Within DFT (PBEsol), bismuth substituting for tellurium (site 2 of 6) in CsSiTe<sub>3</sub> in Cc, No. 9 (1 in every 24 substituted) (remark: doubtful) is found to have a calculated largest energy gap near the Fermi level of 0.355 eV.

YRh<sub>2</sub>B<sub>2</sub>C in I4/mmm, No. 139 was studied in r²SCAN+SOC, where its V/N equals 12 Å^3/atom.

Silver substituting for indium (site 1 of 3) in In<sub>5</sub>Sn<sub>3</sub> in P4/mmm, No. 123 (1 in every 20 substituted) was studied in DFT (LDA) (remark: doubtful: it includes the strain energy of another functional's geometry), where its substitution energy E<sub>sub</sub> equals 0.3 eV.

The (0 1 0) facet of La<sub>2</sub>PdZn in P2<sub>1</sub>/m, No. 11 (film thickness 9.2 Å) was studied in DFT (PBEsol), where its E<sub>vac</sub> − E<sub>F</sub> equals 3.1 eV.

Within PBEsol+D3(BJ), Se substituting for Br in Cs4Cl3Br in Pm-3m (1 in 4) (remark: doubtful: it includes the strain energy of another functional's geometry) is found to have a substitution energy E<sub>sub</sub> of 3.5 eV.

Ga<sub>6</sub>P<sub>5</sub>As in C2, No. 5 was studied in r²SCAN+D3(BJ)-ATM, where its V/N equals 20 Å^3/atom.

Within HSE12s, the (1 0 0) facet of Ta<sub>5</sub>Co in C2/m, No. 12 (film thickness 9.6 Å) is found to have a magnetic moment of 0.4 μB/atom.

Within r²SCAN+rVV10, Mn<sub>2</sub>CoS<sub>2</sub>O<sub>4</sub> in Cm, No. 8 is found to have an E<sub>form</sub> of -1.3 eV/atom.

Sn substituting for Al (site 1 of 2) in Al2TaNbO8 in Cm (1 in 8) was studied in DFT (PBEsol) (remark: doubtful), where its total spin magnetic moment of the cell equals 0.331 μB and its maximum spin magnetic moment on a single atom equals 0.044 μB.

Within DFT (PBEsol), a (10-11) film of Ti3In2 (about 8 Å thick ({411} on the underlying cubic axes), with Cd for the outermost In) is found to have a ⟨d<sub>NN</sub>⟩ of 2.807 Å, a z<sub>max</sub> − z<sub>min</sub> of the atomic positions of 7.016 Å and a d<sub>NN</sub> between a substituted site and the rest of the film of 2.783 Å.

The (0 0 1) facet of Cu<sub>3</sub>ZnAl<sub>2</sub> in Imma, No. 74 (film thickness 12.5 Å) was studied in DFT (PBEsol), where its E<sub>vac</sub> − E<sub>F</sub> equals 4.7 eV.

Within DFT (PBEsol), La<sub>2</sub>C<sub>2</sub>N<sub>4</sub>ClF in Pm, No. 6 is found to have a calculated bandgap energy of 3.3 eV.

Cd<sub>3</sub>Zn<sub>3</sub>S<sub>2</sub>TeSe<sub>3</sub> in Pm, No. 6 was studied in Stillinger-Weber (force field), where its transverse sound velocity v<sub>t</sub> of the polycrystalline aggregate equals 2.463 km/s and its Debye temperature from elastic constants equals 279.4 K.

The (110) surface of FeCoSb4 in P2/m (8.4 Å film) was studied in DFT (PBEsol) (remark: doubtful), where its average DOS within approximately ±0.2 eV of the Fermi level equals 0.815 states/eV per atom, its spin polarization around the Fermi energy equals -2.45 % and its maximum spin magnetic moment on a single atom equals 1.157 μB.

A (10-10) slab of MgScCu<sub>2</sub> (film thickness ~11 Å, plane indexed on the ordered lattice) was studied in HISS+SOC, where its calculated bandgap energy equals 0.0 eV.

Within DFT (r2SCAN), ZrNb<sub>2</sub>Al<sub>4</sub> in I4/mmm, No. 139 is found to have an average DOS within approximately ±0.4 eV of the Fermi level of 0.396 states/eV per atom.